DFT results

According to HSE06@PBE, ordered MoS0.25Se1.75 (#156) has a calculated smallest direct gap of 1.476 eV.
At the DFT-PBEsol level, CdSn4S5 (#119) shows a density of 4.137 g/cm3, a nearest-neighbor distance averaged over all atoms of 2.689 Å, an a of 4.122 Å, a unit cell dimension c of 35.32 Å and an average Sn-site bond length (4 nearest neighbors) of 2.761 Å.
At the DFT-r2SCAN level, α-MgSO4 (-2.25% [010] uniaxial strain) shows a directionally averaged hole effective mass (harmonic mean) of 2.056 m_e, an E(ε) − E(0) of 2.595 meV/atom and a longitudinal stress in uniaxial tension (+) or compression (−) of -2.945 GPa.
At the AM05 level, Ni2Y2SiTe (#160) ((0001) biaxial strain, ε = -3%) shows a calculated energy band gap of 0.29 eV.
At the DFT-PBEsol level, Ga16Ni7Ti6 (#225) (under 6 GPa) shows a DOS within ~0.4 eV of E_F of 0.438 states/eV per atom.
According to MACE-MPA-0 (machine-learned potential), Ni2PtCo (#99) has a heat of formation of -0.02 eV per atom.
According to PET-OMat-S (machine-learned potential), ordered Mg0.5Zn0.5O (#156) has an average volume per atom of 12.3 Å^3/atom.
At the DFT (LDA) level, ordered ZnS0.25Se0.25Te0.5 (#6) (under 1.5 GPa) shows an electron effective mass m* of 0.11 m_e.
According to WC, AuMn (Pm-3m) (remark: not the ground state) has a net spin moment of 2.05 μB/atom.
At the GFN1-xTB (tight binding) level, zinc-blende GaP (F-43m) (+1% uniaxial strain along [110]) shows an E(ε) − E(0) of 0.716 meV/atom and a longitudinal stress in uniaxial tension (+) or compression (−) of 1.014 GPa.
Experimentally, Al3Ti (tI8, I4/mmm) has a shear modulus of 93 GPa (polycrystal, average of single-crystal constants). Experimentally, Al3Ti (I4/mmm) has a Young's modulus of 220 GPa (nanoindentation). At the DFT-PBE level, L12 Al3Ti shows a DOS within ~0.2 eV of E_F of 0.593 states/eV per atom, a G_VRH of 69.52 GPa, a polycrystalline Young's modulus (Hill) of 171.2 GPa, a stiffness matrix element C11 of 186.5 GPa, a stiffness matrix element C12 of 66.11 GPa and a stiffness matrix element C44 of 76.52 GPa.
According to DFT-r2SCAN, Sn2CdCuO6 (#146) (remark: doubtful: it includes the strain energy of another functional's geometry) has a heat of formation of -1.46 eV per atom.
At the MACE-MPA-0 (machine-learned potential) level, PdPtFe2 (#123) shows a bulk modulus B_0 of 180 GPa.
According to DFT-PBEsol, Al3Ga3P2As4 (#156) has an a of 3.948 Å, a unit cell dimension c of 19.50 Å, a density of 4.113 g/cm3, a nearest-neighbor distance averaged over all atoms of 2.406 Å, a shortest Ga nearest-neighbour distance of 2.369 Å and a d_max from Ga to its first coordination shell of 2.454 Å.
At the DFT (LDA) level, ordered Ge0.5Si0.5SSe (#1) (P1-ordered, unlike-pair fraction 58%) shows an energy difference ΔE with respect to the C2 arrangement having 67% dissimilar-atom pairs of 1.128 meV/atom.
According to DFT-PBEsol, ordered Mg0.75Zn0.25Se (#221) has a G_VRH of 42.55 GPa, a polycrystalline Young's modulus (Hill) of 105.9 GPa, a stiffness matrix element C11 of 129.1 GPa, a stiffness matrix element C12 of 38.89 GPa, a stiffness matrix element C44 of 40.92 GPa and a Voigt-Reuss-Hill Poisson ratio ν_VRH of 0.244.
According to DFT-r2SCAN, AlTlH4 (#15) (remark: doubtful: it includes the strain energy of another functional's geometry) has a total energy with respect to the I4/mcm structure of -15.19 meV/atom.
According to PBE+D3(BJ), TiCl4 (#13) ((001) biaxial strain, ε = -1.6%) has a d_max from Cl to its first coordination shell of 2.563 Å and an out-of-plane strain normal to (001) of 1.185 %.
At the MACE-MPA-0 (machine-learned potential) level, TiV2NbO8 (Cmmm) (-1.2% biaxial strain in the (100) plane) shows an average volume per atom of 10.9 Å^3/atom.
According to r²SCAN+D3(BJ)-ATM, AlB3N4 (#44) (under 4 GPa) has a calculated smallest direct gap of 3.204 eV.
At the EAM (force field) level, NiPtCoFe (#47) ((010)-plane biaxial strain: +2.4%, cell clamped out of plane) shows an E(ε) − E(0) of 15.30 meV/atom and an average of the two in-plane principal stresses (tension taken as positive) of 8.248 GPa.
At the PET-OMat-S (machine-learned potential) level, a 2D sheet of MoVSeTe3 shows a heat of formation of -0.39 eV per atom.
According to DFT-PBEsol, hcp Cu (#194) (remark: doubtful) has a total energy with respect to the I4/mmm structure of -32.09 meV/atom.
According to DFT (LDA), In2Te3 (#166) has a DOS within ~0.2 eV of E_F of 0.307 states/eV per atom.